Compound & Space group & System & Method & Remark & Result \\
\hline
KLiO$_{8}$I$_{2}$ & R$\bar{3}$m & at a pressure of 5 GPa & PBE0@PBE & - & theoretical minimum direct band gap 4.665 eV \\
Hg$_{3}$Se$_{2}$Te & P$\bar{3}$m1 & - & RPBE & doubtful & N(E) within ~0.2 eV of E$_{F}$ 0.474 states/eV per atom \\
GaAl$_{2}$As$_{2}$P & Cm & - & HSE06@PBE & - & theoretical minimum direct band gap 2.292 eV \\
GaTaC$_{2}$ & P6$_{3}$mc & - & rSCAN & - & theoretical energy band gap 0.8 eV \\
Rb$_{2}$LiLuCl$_{6}$ & R$\bar{3}$m & keeping the Cs$_{2}$LiLuCl$_{6}$ lattice & WC & - & hole effective mass (harmonic mean over directions) 1.775 m_e \\
MoCrO$_{5}$S & Pm & - & r2SCAN+rVV10 & - & atomic volume 17 Å^3/atom \\
InGa$_{2}$As$_{3}$ & I$\bar{4}$m2 & (001) biaxial strain, ε = -1.2% & PET-OMAD-S (machine-learned potential) & - & lowest Γ-point phonon frequency excluding acoustic modes (imaginary reported as negative) 51.21 cm^-1 \\
SnCd$_{2}$Se$_{2}$Te & P3m1 & - & rev-vdW-DF2 & - & N(E) within ~0.2 eV of E$_{F}$ 0.141 states/eV per atom \\